Calculated properties

r2SCAN run on LuGe2 (#63) finished: flat-surface absorptance averaged over the solar spectrum = 37 %, localized surface plasmon resonance quality factor −ε_1/ε_2 at 555 nm = 0.41, reflectance (555 nm) = 59 %, daylight transmittance at a film thickness of 10 nm = 31 %, reflectance contrast between polarisations at 555 nm = 15 points
r2SCAN run on V2Pd (P4/nmm) finished: flat-surface absorptance averaged over the solar spectrum = 36 %, localized surface plasmon resonance quality factor −ε_1/ε_2 at 633 nm = 0.10, reflectance (633 nm) = 63 %, daylight transmittance at a film thickness of 10 nm = 15 %, reflectance contrast between polarisations at 633 nm = 3 points, imaginary part of the interband dielectric function averaged over 800–2500 nm = 51.8
r2SCAN run on Sc2Ru12P7 (P-6) finished: flat-surface absorptance averaged over the solar spectrum = 45 %, localized surface plasmon resonance quality factor −ε_1/ε_2 at 633 nm = 0.00, reflectance (633 nm) = 54 %, daylight transmittance at a film thickness of 10 nm = 18 %, reflectance contrast between polarisations at 633 nm = 1 points, intermediate principal plasma energy normalized to the largest = 0.46
r2SCAN run on IrCaB (#64) finished: flat-surface absorptance averaged over the solar spectrum = 49 %, localized surface plasmon resonance quality factor −ε_1/ε_2 at 633 nm = 0.00, reflectance (633 nm) = 44 %, daylight transmittance at a film thickness of 10 nm = 35 %, reflectance contrast between polarisations at 633 nm = 28 points, intermediate principal plasma energy normalized to the largest = 0.96
r2SCAN run on Al4Sr (#139) finished: flat-surface absorptance averaged over the solar spectrum = 40 %, localized surface plasmon resonance quality factor −ε_1/ε_2 at 555 nm = 0.00, reflectance (555 nm) = 58 %, daylight transmittance at a film thickness of 10 nm = 13 %, reflectance contrast between polarisations at 555 nm = 2 points, intermediate principal plasma energy normalized to the largest = 1
r2SCAN run on PdMgCa (#62) finished: flat-surface absorptance averaged over the solar spectrum = 30 %, localized surface plasmon resonance quality factor −ε_1/ε_2 at 633 nm = 1.24, reflectance (633 nm) = 74 %, daylight transmittance at a film thickness of 10 nm = 40 %
r2SCAN+rVV10 run on ThSbN (#139) finished: flat-surface absorptance averaged over the solar spectrum = 45 %, localized surface plasmon resonance quality factor −ε_1/ε_2 at 633 nm = 0.45, reflectance (633 nm) = 60 %
r2SCAN run on Ga5NiSc (#123) finished: flat-surface absorptance averaged over the solar spectrum = 37 %, localized surface plasmon resonance quality factor −ε_1/ε_2 at 800 nm = 0.00, reflectance (800 nm) = 58 %, daylight transmittance at a film thickness of 10 nm = 14 %
r2SCAN run on PtLi2 (#191) finished: flat-surface absorptance averaged over the solar spectrum = 43 %, localized surface plasmon resonance quality factor −ε_1/ε_2 at 800 nm = 0.28, reflectance (800 nm) = 51 %, daylight transmittance at a film thickness of 10 nm = 29 %, reflectance contrast between polarisations at 800 nm = 45 points, intermediate principal plasma energy normalized to the largest = 0.45
r2SCAN run on YPtAl (P-62m) finished: flat-surface absorptance averaged over the solar spectrum = 43 %, localized surface plasmon resonance quality factor −ε_1/ε_2 at 450 nm = 0.00, reflectance (450 nm) = 44 %, reflectance contrast between polarisations at 450 nm = 5 points
r2SCAN+rVV10 run on TiZrTe4 (#10) finished: flat-surface absorptance averaged over the solar spectrum = 57 %, localized surface plasmon resonance quality factor −ε_1/ε_2 at 300 nm = 0.00, intermediate principal plasma energy normalized to the largest = 0.96
r2SCAN run on Ca2Mg3Al (P63/mmc) finished: flat-surface absorptance averaged over the solar spectrum = 27 %, localized surface plasmon resonance quality factor −ε_1/ε_2 at 300 nm = 0.88, reflectance (300 nm) = 53 %, daylight transmittance at a film thickness of 10 nm = 29 %
r2SCAN+rVV10 run on HfNbB3 (Cmcm) finished: flat-surface absorptance averaged over the solar spectrum = 44 %, localized surface plasmon resonance quality factor −ε_1/ε_2 at 633 nm = 0.00, reflectance (633 nm) = 52 %, reflectance contrast between polarisations at 633 nm = 6 points
r2SCAN run on TiReTc (P3m1) finished: flat-surface absorptance averaged over the solar spectrum = 36 %, localized surface plasmon resonance quality factor −ε_1/ε_2 at 633 nm = 0.00, reflectance (633 nm) = 62 %, daylight transmittance at a film thickness of 10 nm = 12 %, reflectance contrast between polarisations at 633 nm = 4 points, imaginary part of the interband dielectric function averaged over 800–2500 nm = 54.2
r2SCAN run on MgNiSb (Pnma) finished: flat-surface absorptance averaged over the solar spectrum = 51 %, localized surface plasmon resonance quality factor −ε_1/ε_2 at 633 nm = 0.00, reflectance (633 nm) = 34 %, daylight transmittance at a film thickness of 10 nm = 42 %, reflectance contrast between polarisations at 633 nm = 4 points, red-green coordinate a* minus yellow-blue coordinate b* = 12
r2SCAN run on NiSrGe (#62) finished: flat-surface absorptance averaged over the solar spectrum = 49 %, localized surface plasmon resonance quality factor −ε_1/ε_2 at 633 nm = 0.12, reflectance (633 nm) = 47 %, daylight transmittance at a film thickness of 10 nm = 44 %, reflectance contrast between polarisations at 633 nm = 21 points, imaginary part of the interband dielectric function averaged over 800–2500 nm = 33.0